When the initial uptake of bis(acetylacetonato)dioxomolybdenum with no inhibitor on amorphous WO3 with 4.1 OH per nm² (a model of tungsten's native oxide) versus amorphous Si3N4 with 4.3 NH2 and 4.3 NH per nm² (P$_{prec}$ = 10 Pa) is calculated with transition-state theory on HSE06-D3(BJ)//r2SCAN+rVV10 (no better than guessing on published processes) (remark: r2SCAN+rVV10 missed its lab check on sticking probabilities; first steps on ideal surfaces, not a film's selectivity; one patch of a glass that a learned potential made; the limits are for a further step that takes 1 s or no time; the slab has a lower form; this approach missed its lab check on selectivity; uptake on Si3N4 may be too low; uptake on oxidised W is rough), the lower bound of log10 of the oxidized-W-to-Si$_3$N$_4$ uptake-rate ratio at 150 °C is -1.2, the lower bound of log10 of the oxidized-W-to-Si$_3$N$_4$ uptake-rate ratio at 250 °C is -4.7, the lower bound of log10 of the oxidized-W-to-Si$_3$N$_4$ uptake-rate ratio at 350 °C is -6.4, the upper limit of the common logarithm of the ratio of the uptake rate on oxidized tungsten to that on Si$_3$N$_4$ at 250 °C is -0.9 and the upper limit of the common logarithm of the ratio of the uptake rate on oxidized tungsten to that on Si$_3$N$_4$ at 350 °C is -1.0.